Compound, Symmetry, Case, Functional, Remark, Result
Ga3Al2P3As2, Imm2, -, PBEsol, -, bulk elastic modulus 79 GPa
CsCl-type AuMg, -, -, HSE06, -, mean density of states in a window of roughly ±0.2 eV centred on EF 0.247 states/eV per atom; average Fermi velocity 15.40 10⁵ m/s
YCoF₆, No. 148, -, LDA, -, mean density of states in a window of roughly ±0.2 eV centred on EF 0.967 states/eV per atom; spin polarization ratio near the Fermi energy -99.96 %; highest spin magnetic moment among all atomic sites 3.099 μB
Ga₅PAsSb₃, No. 160, on the lattice of In5PAsSb3, PET-OMat-S (machine-learned potential), without LO-TO splitting, ω_max(Γ) 260 1/cm
W₄Se₃S₃Te₂, No. 1, -, LDA, doubtful: it includes the strain energy of another functional's geometry, enthalpy of formation -0.61 eV atom⁻¹
C₅N₄, No. 161, at 1 GPa, rVV10, -, theoretical band gap Eg 5.45 eV
Ca₂SSe, No. 123, +1.5% biaxial strain in the (001) plane, PBEsol, -, theoretical band gap Eg 2.06 eV
TaVN₂, No. 157, -, HSE06, -, enthalpy of formation -1.18 eV atom⁻¹